r²SCAN+rVV10 gives the barium indium protactinium chloride BaIn2PaCl8 [Pmmm] a nearest neighbours (Pa–Cl) of 2.73 Å, a nearest neighbours (In–Cl) of 3.04 Å and a nearest neighbours (Ba–Cl) of 3.10 Å.

DFT-r2SCAN predicts that EuCdSn [P63mc] has a nearest neighbours (Cd–Sn) of 2.93 Å and a nearest neighbours (Eu–Cd) of 3.26 Å.

DFT-r2SCAN predicts that PaSbH2 [R-3m] has a nearest neighbours (Pa–H) of 2.25 Å and a nearest neighbours (Sb–H) of 2.76 Å.

r²SCAN+rVV10 gives C17H17N3O2S [P21] a nearest neighbours (C–H) of 1.08 Å, a nearest neighbours (N–N) of 1.14 Å, a nearest neighbours (C–C) of 1.33 Å and a nearest neighbours (O–S) of 1.45 Å.